DFT results

Compound, Symmetry, Case, Method, Shortest bond length of B at the dislocation core in the -1 charge state [Å], Löwdin charge on B at the dislocation core in charge state -1 [e], "Distance of the lowest-energy site from the dislocation core centre, charge state -1 [Å]", "Percentage excess in Voronoi volume, in the pristine core, at its preferred site in charge state -1 [%]"
Ge, Fd-3m, "interstitial B at the 90° Shockley partial, Burgers vector 1/6⟨112⟩, line along ⟨110⟩, glide plane (111), core structure: glide set, with the double-period reconstruction, one defect per 16.1 Å of line", r²SCAN, 2.01, -0.38, 1.2, 2.2